Simulation summary

We ran BEEF-vdW on rev-vdW-DF2 geometries on an ordered monolayer of the carboxylic acid C7H5F9O2 (R-COOH → RCOO* + H*, R = 1H,1H,2H,2H-perfluorohexyl, H* on a surface anion) on bare α-Al2O3(0001) (remark: this kind of calculation missed its lab check; at one density or more, includes a rearrangement of the surface; at one density or more, a surface atom has sunk, which raises the work function, and another form may be as low) and found that its packing density with the lowest energy per molecule (out of 2.04, 2.56 and 3.41) is 3.41 molecules/nm².